Calculated properties

non-crystalline Al2O3 layer over a non-crystalline InGaZnO4 underlayer, In atom (bonded to 5 O at 2.11 to 2.38 Å; 4.4 Å from the defect's centre; 0.7 Å into the amorphous Al2O3 from the interface) at an O vacancy with added H (charge +3; 3.4 Å into the amorphous Al2O3 from the interface) in a stack / r²SCAN ΔSCF on HSE06 geometries (remark: atoms' shifts narrowly missed their lab check; one small model of the interface; includes a wider rearrangement of the stack; atoms move off their sites; the passivant doesn't stay bonded at the defect) / core-level In 3d binding-energy shift (relative to the same atom without the defect) 0.75 eV
antiparallel bilayer of GaSe-type InS sliding from AbbA BaaB to AbbA CbbC stacking, sites lettered from the bottom, anions in capitals / optB86b-vdW (remark: not checked against measurements; this method probably binds layers somewhat too strongly) / interlayer binding energy (in AbbA CbbC stacking) 19.08 meV/Å² / sliding barrier (out of AbbA CbbC stacking) 20.38 meV per unit cell / sliding barrier per area (out of AbbA CbbC stacking) 1.573 meV/Å² / sliding barrier (out of AbbA BaaB stacking) 17.90 meV per unit cell
zinc-blende GaP [F-43m], O on P's site next to a vacancy of Ga, charge -2, atom: Ga with 1 O at 1.99 Å and 3 P at 2.38 to 2.40 Å, 2.0 Å from the defect / PBEsol ΔSCF on r²SCAN geometries (remark: such values missed their lab check, which had only other elements; one k-point can split like atoms by about 0.3 eV; it probably gave Ga-O's shift in GaAs the wrong sign) / core-level Ga 2p binding-energy shift (relative to the perfect crystal) -0.09 eV
NiSi film grown by thermal ALD from sequential NiCl2 and SiH2Cl2 exposures, in that order, on Ni/Si-terminated NiSi(111), doses: 10 Pa for 2 s then 100 Pa for 10 s, with 5 s purges / a mean-field microkinetic model on RPBE//rev-vdW-DF2 (worse than guessing on published processes) (remark: this model missed its lab check; growth may be false or begin too cold, as the functionals may put it too far downhill; growth from the precursor alone may be false; no growth of NiSi) / net Si growth per cycle (300 °C) 0.0050 atoms/nm²
NbAl3 [I4/mmm], Fe migration by the vacancy mechanism, on Al's site, paired with a vacancy of Al / RPBE on r²SCAN geometries (remark: not checked against measurements; activation energies built on it missed their lab check) / migration barrier (within the (001) plane) 1.09 eV / upper bound on the migration barrier (in all three dimensions) 1.21 eV / top of the highest hop in which the guest moves (above the lowest guest-vacancy pair) 1.09 eV
gaseous ZnEt(NEtMe), name: ethyl(ethylmethylamido)zinc / binary-encounter-Bethe (BEB) theory on G0W0 levels//ωB97X-D3(BJ) (remark: not checked against measurements) / total electron-impact ionization cross section at 8 eV 0.0572 Å² / total electron-impact ionization cross section at 10 eV 0.501 Å² / total electron-impact ionization cross section at 12 eV 1.19 Å² / total electron-impact ionization cross section at 15 eV 3.19 Å² / total electron-impact ionization cross section at 20 eV 7.49 Å² / total electron-impact ionization cross section at 30 eV 13.8 Å²
SiCl4* on Si-terminated Mo3Si(110) precovered by PF3* at 3.7 nm⁻², 1.35 nm² cell / rev-vdW-DF2 / longest Cl-Si bond length within the adsorbate 2.04 Å
PSG with a 1:8 P:Si atomic ratio (modeled as Si32P4O74), reaction Si-O + CH3OH → Si-OCH3 + H-O of one molecule with one Si-O bond, at one 1.61 Å bond picked as typical, with the attacked Si bonded to 4 O, and the leaving O to 2 Si at an angle of 132° to the bond / rev-vdW-DF2 on r²SCAN+rVV10 geometries (remark: barely checked against measurements; the glass is a bond-switching model; probably about 0.2 eV too low, to judge by coupled cluster on molecules) / transition-state energy (relative to the free gas and the empty glass) 1.77 eV / activation barrier (from the molecule's lowest state beside the bond) 2.29 eV